Simulation summary

Formula	Case	Method	Remark	Result
near-interfacial V_O (H added) in Si4O5N2/Si(001)	0.6 Å deep in Si, measured from interface 2	TASK	one site in one model; a nearby site is lower; a lower state of another sort isn't counted; the same calculation in HSE06 missed its lab check	E(+1/0) − EV, with EV of Si 0.27 eV
Sb on Si's site near the interface of SiO2 on Si(001) (model 3)	1.2 Å from interface 2 in a-SiO2, coordinated by 4 O	r2SCAN meta-GGA	one site in one model; includes a wider rearrangement of the stack; not converged with the cell's size; the same calculation in HSE06 missed its lab check	E(+1/0) − EV, with EV of Si 0.20 eV; E(0/-1) − EV, with EV of Si 0.53 eV